## amorphous InGaZnO4 (cooled at 3 K/ps), Zn atom (bonded to 4 O; 2.88 Å from the defect) at an O vacancy holding one H (charge +1; as H on metal; the missing O was bonded to 2 In, 1 Ga and 1 Zn; nearest metals Ga at 1.6 Å, Zn at 2.0 Å, In at 2.2 Å, In at 2.6 Å and Zn at 3.3 Å)
r2SCAN results
remark: not checked against measurements; a learned potential made the glass; without the cell's charged background, about 0.2 eV higher per unit of positive charge; with the core hole its sign may differ
ΔE_B(Zn 1s, initial state) with respect to the pristine-film Zn average: -0.01 eV
Zn 1s binding energy shift without final-state effects, relative to the same atom in the absence of the defect: 0.17 eV